Calculated properties

harmonic transition-state theory on RPBE//rev-vdW-DF2 run on reaction MoCp(CO)2(NO)* → Mo(CO)2(NO)* + (Cp)* on Mo(110) precovered with 9.1 CO per nm², 1.75 nm² surface supercell (remark: a lower path may have been missed; any barrier to entering the layer is left out; only an estimate, as no saddle converged; may be too fast, as any rise to the separated fragments isn't counted) finished: common logarithm of the reaction probability per surface collision from the gas phase at 300 °C, layer blocking not included = -25.4